DFT results

PdZr₆Te₂ (P-62m), (10-10) face, d_slab = 20.0 Å / HSE06 hybrid DFT / calculated band gap 0.00 eV
BaI₄ (P-1), (100) face, d_slab = 11.5 Å / HSE12 / calculated band gap 2.40 eV
V8N (P42/mnm) / r2SCAN+D3(BJ) / calculated band gap 0.00 eV
Os₂W₃Cr₃S₈ (P1) / HISS (remark: doubtful: the cell isn't fully relaxed) / calculated band gap 1.22 eV